Simulation summary

compound	theory	O-P distance in the transition state (breaking bond) [Å]	magnitude of the transition state's imaginary frequency (rigid slab) [cm-1]	net Bader charge on the adsorbate in the transition state [e]	zero-point correction to the forward barrier [eV]
PO(a) → O(a) + P(a) on the Si-terminated (111) face of the C54 polymorph of TiSi2	rev-vdW-DF2	2.08	252	-1.89	-0.02
PF2O* dissociation to PF2* + O* at the (0001) surface of ruthenium	rev-vdW-DF2	2.05	344	-0.73	-0.05
dissociation of adsorbed PO into adsorbed O and P on Al-terminated RuAl(100)	rev-vdW-DF2	2.58	149	-2.74	-0.02